Q: What does r2SCAN+D3(BJ) give for Zn5Hg2S6Te (R3m) ((0001) biaxial strain, ε_∥ = +2%, ε_⊥ = 0)?
A: The total energy per atom referenced to zero strain is 7.600 meV per atom and the half-trace of the in-plane stress tensor (compression negative) is 2.776 GPa.